Calculated properties

* tetragonal MgZrSn (P4/nmm): MACE-MPA-0 (machine-learned potential) formation energy -0.33 eV per atom
* monoclinic In2SSeTe (Cm): r²SCAN+D3(BJ) (remark: doubtful: it includes the strain energy of another functional's geometry) formation energy -0.54 eV per atom
* hexagonal Ti5Co (P6_3/mmc): WC (remark: doubtful: it includes the strain energy of another functional's geometry) formation energy -0.10 eV per atom
* orthorhombic Ca3Nb3Ir6AlZn2 (F222): r²SCAN+SOC formation energy -0.55 eV per atom